r2SCAN predicts that a Ga atom (bonded to 4 O; 3.30 Å from the defect) at an O vacancy holding two H (charge 0; as two H on metals; the missing O was bonded to 1 In, 1 Ga and 1 Zn; nearest metals Zn at 2.6 Å, In at 2.6 Å, Ga at 2.7 Å, Zn at 2.9 Å and Zn at 3.2 Å) in amorphous InGaZnO<sub>4</sub> with a low mass density of 5.53 g cm⁻³ (remark: such values missed their lab check; a learned potential made the glass; the sign means little, as η is near 1) has a quadrupole coupling C_Q of ⁷¹Ga of 15.3 MHz and a field-gradient asymmetry η of 0.91.